With HSE06 hybrid DFT, we obtain for N at the O position in BaMnCO₃F₂ (P6₃/m, No. 176) (1 in 18) an energy of substitution of 3.85 eV.
With vdW-DF3-opt2, we obtain for Cd at the Al position in C11b Cr₂Al (1 in 9) an energy of substitution of 1.96 eV.
Calculations on Zn at the Hg position (site 3 of 3) in Hg₃SSe₂ (Cc, No. 9) (1 in 18) with HSE06 hybrid DFT (remark: doubtful: it includes the strain energy of another functional's geometry) yield an energy of substitution of -1.10 eV.
With DFT (PBEsol), we obtain for Si at the As position (site 1 of 3) in Y₂IrNi₃As₄ (P-4m2, No. 115) (1 in 16) an energy of substitution of -0.35 eV.